Calculated properties

transition-state theory on rev-vdW-DF2 run on a single Zr adatom on bare RuAl(110) (remark: the same calculation in r2SCAN+rVV10 missed its lab check on barriers) finished: per-path rate constant for hopping in the lowest-barrier direction at 25 °C = 8.2e-08 s⁻¹, per-path rate constant for hopping in the lowest-barrier direction at 100 °C = 0.00086 s⁻¹, per-path rate constant for hopping in the lowest-barrier direction at 250 °C = 33 s⁻¹, per-path rate constant for hopping in the lowest-barrier direction at 400 °C = 12000 s⁻¹
LDA + Kubo-Greenwood on PBEsol geometries run on cubic Rh (rhodium) [Fm-3m], random substitution of rhodium by copper, c = 12.0/100 per lattice site, no phonons, direction-averaged finished: residual electrical resistivity = 27.7 uOhm cm, specific residual resistivity of the defects ρ0/c = 2.3 μΩ cm per % of sites
DD-PBE0 on HSE06 geometries run on low quartz (silica), defect pair of Li at an interstitial site and Zr substituting for Si, charge 0, spin 1/2, about C2 symmetry, nucleus: O with 2 Si at 1.60 to 1.62 Å, 3.86 Å from the atom with the most spin, mean of 2 alike finished: isotropic part of the ¹⁷O hyperfine tensor = -1.24 MHz, ¹⁷O anisotropic hfi parameter (A∥ − a)/2 = -0.20 MHz, electric quadrupole interaction constant eQV_zz/h of O-17 = -5.14 MHz, site spin magnetisation (Voronoi-cell integration) = 0.001 electrons
transition-state theory with Eckart tunneling on r2SCAN-D4//ωB97X-D3(BJ) run on vapor-phase conversion of Pt(CH2CHCH2)2 into PtH(CH2CHCH2)2(CH3) via CH4 oxidative addition (remark: the same calculation in ωB97M-V missed its lab check on rates; may be far slower at low pressure) finished: log10 of the high-pressure-limit rate constant (cm³ molecule⁻¹ s⁻¹) at 100 °C = -36.4, log10 of the high-pressure-limit rate constant (cm³ molecule⁻¹ s⁻¹) at 200 °C = -31.4, log10 of the high-pressure-limit rate constant (cm³ molecule⁻¹ s⁻¹) at 300 °C = -28.0, log10 of the high-pressure-limit rate constant (cm³ molecule⁻¹ s⁻¹) at 400 °C = -25.6
transition-state theory with Eckart tunneling on r2SCAN-D4//ωB97X-D3(BJ) run on gas-phase reaction SnCl3I + HI → SnCl2I2 + HCl (remark: the same calculation in ωB97M-V missed its lab check on rates) finished: log10 of the high-pressure-limit rate constant (cm³ molecule⁻¹ s⁻¹) at 100 °C = -20.9, log10 of the high-pressure-limit rate constant (cm³ molecule⁻¹ s⁻¹) at 200 °C = -19.3, log10 of the high-pressure-limit rate constant (cm³ molecule⁻¹ s⁻¹) at 300 °C = -18.2, log10 of the high-pressure-limit rate constant (cm³ molecule⁻¹ s⁻¹) at 400 °C = -17.4
r2SCAN+rVV10 run on SrTiO3 in non-crystalline form, reaction Sr-O + H2 → Sr-H + H-O of one molecule with one Sr-O bond, at one 2.47 Å bond picked for a low product, with the attacked Sr bonded to 8 O, and the leaving O to 1 Ti and 2 Sr at angles of 102° and 117° to the bond, in the product (remark: a learned potential made the glass; other bonds change too; reducing the cations instead may be far more favourable; the attacked bond doesn't fully break) finished: q_Bader(attacked Sr) = 1.64 e, q_Bader(leaving O) = -1.35 e, Bader charge q of the attacking H from the incoming molecule = -0.65 e, partial charge (Bader) on the transferred H = 0.60 e
r2SCAN ΔSCF on HSE06 geometries run on orthorhombic Hf0.5Zr0.5O2(100) on amorphous SiO2, Si atom (bonded to 4 O at 1.58 to 1.69 Å; 6.6 Å from the defect's centre; 0.9 Å into the amorphous SiO2 from the interface) at an O vacancy with added H (charge +3; 1.4 Å into the amorphous SiO2 from the interface) in a stack (remark: atoms' shifts narrowly missed their lab check; one small model of the interface; the alloy is an ordered stand-in; includes a wider rearrangement of the stack; atoms move off their sites; the passivant doesn't stay bonded at the defect; the frozen core made Si's shifts 12% too large in test molecules) finished: Si 2p CLS vs. the same atom with the defect absent = 0.75 eV
r2SCAN+rVV10//rev-vdW-DF2 run on surface step Cu(acac)2* → Cu(acac)* + acac* on a θ-CuAl2(001) slab with Al termination carrying 2.7 preadsorbed CH3CH(CH2)CH3 per nm², 1.83 nm² cell, acac: acetylacetonate (remark: the same calculation in rev-vdW-DF2 missed its lab check on clean surfaces' barriers; the surface itself rearranges; the layer rearranges into a higher form than its reference, and a lower one may exist; it may split as it lands; the search may have missed a lower arrangement of the layer) finished: forward activation barrier from the adsorbed reactant = 0.48 eV
DFT-HSE06 run on Sn replacing Ga near the interface of an amorphous Al2O3 layer on amorphous InGa3Zn2O8, 2.2 Å into the amorphous InGa3Zn2O8 from interface 1, at a site bonded to 4 O, Fermi level at the VBM of amorphous InGa3Zn2O8, against grey Sn and α-Ga (remark: one site in one model; a hybrid's energy for a metal is a doubtful reference; not checked against measurements) finished: defect formation energy in charge state +1 = -1.46 eV
RPBE//rev-vdW-DF2 run on Sc(MeCp)3 adsorbed on Al/Sc-terminated Al3Sc(111) precovered with 6.9 CH3 per nm², surface cell area 2.03 nm² (remark: the same calculation in rev-vdW-DF2 missed its lab check on clean surfaces; it binds differently on the clean surface) finished: change in adsorption energy relative to the clean surface (positive = weaker binding) = 0.53 eV
rev-vdW-DF2 run on Ir substituting for one Ni atom at a depth of 1.4 Å in Al-terminated NiAl(100) finished: Δz of Ir from the topmost clean-surface atoms (positive outward) = -1.09 Å, off-site relaxation distance of iridium = 0.26 Å, nearest-neighbor Ir–Al distance = 2.49 Å, nearest-neighbor Ir–Ni distance = 2.87 Å, q_Bader(Ir) = -3.18 e, largest atomic displacement in the host lattice = 0.19 Å
r2SCAN-D4/SMD//B3LYP-D4 run on reaction of aqueous HF plus H3O⁺ that breaks the W–N bond in a WO2(OH)-NHWO2OH cluster representing the oxidized surface of tungsten nitride, via initial addition of the incoming ligand to the metal, 1 M etchant as a preformed complex, 3 added explicit waters (remark: this method missed its lab check; includes the metal's uptake of water; the metal may hold too few waters; forms with a further bridge, which can be much lower, were left out) finished: reactant-complex free energy at 25 °C, referenced to the free reactants = -32.1 kJ/mol, Gibbs energy of activation for TS1 measured from the separated reactants (W-F formation and H transfer, 25 °C) = -31.1 kJ/mol, free energy at 25 °C of the intermediate with the bond unbroken and a new non-aqua ligand on the metal centre, relative to the isolated reactants = -66.8 kJ/mol, free energy of the second transition state (W–N bond breaking) relative to the isolated reactants at 25 °C = -44.1 kJ/mol, relative free energy of the product complex (PC) at 25 °C, with the sum of the isolated reactants set to zero = -137.2 kJ/mol
TASK on r2SCAN+rVV10 geometries run on a shorted capacitor of wurtzite AlN (0001) between Pt(111) electrodes, 8 cation planes thick, fcc Pt strained to fit the film, abrupt single-domain model, with 1/3 N removed and 1/3 O added for each outermost cation at its top interface, polarized away from the top interface (remark: the same calculation in HSE06 missed its lab check; an electrode reconstructed) finished: electron injection barrier at the electrode from which the polarization points away = 4.30 eV, n-type SBH (polarization into the interface) = 4.43 eV, EF − EV at the interface that the polarisation points away from = 1.72 eV, hole SBH at the interface on the head side of the polarization vector = 1.58 eV
DFT-PBEsol run on a-Al2O3 surface at a coverage of 7.2 OH/nm², band of the O-H stretch of OH bonded to two Al (the lower in wavenumber of 2 such; one mode per cell), cell area 1.1 nm² (remark: not checked against measurements; one small patch, and a learned potential made the glass; rough, from few k-points) finished: IR band intensity per simulation cell (sum over both field directions parallel to the surface) = 38 km/mol
PW6B95-D3(BJ)//ωB97X-D3(BJ) run on product complex for the gas-phase ligand-exchange reaction Ti(CH3)2Br2 + Al(CH3)3 → Ti(CH3)3Br + Al(CH3)2Br, singlet spin state (remark: not checked against measurements) finished: H − H(separated reactants) at 298 K = -52.3 kJ/mol
r2SCAN+rVV10 run on GeSe in non-crystalline form, reaction Ge-Se + H2 → Ge-H + H-Se of one molecule with one Ge-Se bond, 3 typical bonds, averaged (remark: barely checked against measurements; a learned potential made the glass; probably about 0.2 eV too low, to judge by coupled cluster on molecules; many such bonds gave no path; at some sites the attacked bond doesn't fully break) finished: activation barrier ΔE‡ referenced to the molecule's most stable precursor state at the bond = 1.56 eV
RPBE ΔSCF on r2SCAN+rVV10 geometries run on bare Mo(110), Cl atom (bonded to 3 Mo of the surface; one of 3 alike) of reacted SiMeCl3 (split into CH3Si (on Mo) and 3 × Cl (on Mo)), coverage 0.89 per nm² (remark: its lab check passed, but had no case like this; other products may be lower) finished: binding energy of the Cl 2p3/2 photoemission line (zero at the Fermi level, calibrated using one measured line) = 199.50 eV
LAK on r2SCAN geometries run on amorphous 4:1:1 indium-gallium-zinc oxide, H on metal at interstitial H (charge -1) (remark: such values missed their lab check, which had only other elements; a learned potential made the glass; some sites aren't minima in HSE06; some sites include a lasting rearrangement of the glass; most sites probably have a lower form) finished: ²H NQCC magnitude abs(C_Q), averaged over the 10 sites where it is bonded to 1 In and 1 Zn = 0.061 MHz
PBE0-D3(BJ)/SMD//B3LYP-D4 run on aqueous cleavage of the Si-O bond of Si-OH at a corner of the cage Si4O6, whose other corners bear H (a cluster model of SiO2) by HF, 1 M etchant, 3 more waters treated explicitly, associative channel (remark: this method missed its lab check) finished: Gibbs free energy barrier at 25 °C (largest rise from the reactants or any preceding minimum) = 45.7 kJ/mol, decadic logarithm of the Eyring–Polanyi rate per bond in s⁻¹ at 25 °C with etchant at 1 mol dm⁻³ = 4.8
DFT-r2SCAN run on In-Zn-O in the amorphous phase (In:Zn at. ratio 5:1), In atom (with a share of the trapped electrons; neighbours O at 2.16, 2.26, 2.28 and 2.29 Å; nearest metal In at 2.86 Å; 1.73 Å from the defect) at an O vacancy with one H 2.1 Å away (charge -1; as H on metal; the missing O was bonded to 3 In; the metals nearest to the vacant site are In at 1.7 Å, In at 1.8 Å, In at 2.2 Å, In at 3.6 Å and In at 3.9 Å) (remark: such values missed their lab check, which had only other elements; a learned potential made the glass; the structure isn't a minimum in HSE06; metals trap two of the electrons, and in HSE06 such forms are almost never as stable as charge +1; the sign means little, as η is near 1) finished: indium-115 quadrupolar coupling C_Q = -156 MHz, η (EFG) = 0.90
ωB97M-V//ωB97X-D3(BJ) run on gas-phase dissociative ionization e⁻ + NbCl4(NEtMe) → NbCl4⁺ + NEtMe + 2 e⁻ (remark: not checked against measurements) finished: thermochemical threshold at 0 K = 10.29 eV
r2SCAN-D4//ωB97X-D3(BJ) run on pre-reaction complex of the gas-phase protolysis AlH(CH3)2 + CH3CH2OH → Al(CH3CH2O)(CH3)2 + H2, singlet spin state (remark: not checked against measurements) finished: H − H(separated reactants) at 298 K = -88.5 kJ/mol
r2SCAN ΔSCF run on amorphous 3:1:2 indium-gallium-zinc oxide, Zn atom (neighbours O at 1.95, 2.02 and 2.03 Å; H at 1.75 Å; nearest metal In at 2.93 Å; 1.74 Å from the defect) at an O vacancy holding one H (charge -1; as H on metal; the missing O was bonded to 1 In and 3 Zn; nearest metals Zn at 1.7 Å, Zn at 1.9 Å, In at 2.0 Å, Zn at 2.1 Å and Zn at 3.3 Å) (remark: not checked against measurements; a learned potential made the glass; it may ionize in a larger cell; metals trap two of the electrons, and in HSE06 such forms are almost never as stable as charge +1; without the cell's charged background, about 0.2 eV higher per unit of positive charge) finished: Zn 2p core-level shift (CLS) from the mean Zn binding energy in the pristine film = 0.13 eV
r2SCAN on HSE06 geometries run on polar orthorhombic hafnium oxide [Pca2_1], defect pair of F substituting for O and F substituting for O, charge -1, spin 1/2, on the O site with 3 Hf at a mean 2.10 Å and the O site with 4 Hf at a mean 2.18 Å, about C1 symmetry, nucleus: F with 3 Hf at 2.12 to 2.30 Å, 1 F at 2.24 Å and 2 O at 2.32 to 2.43 Å, part of the defect, 3.28 Å from the atom with the most spin (remark: this charge is never the stable one; the electron may be partly the host's own) finished: site spin magnetisation (Voronoi-cell integration) = 0.018 electrons